With r2SCAN+rVV10, we obtain for an ultrathin sheet of Bi3SbTe6 (Pm, monoclinic) (layer count 1) a calculated band gap of 1.1 eV.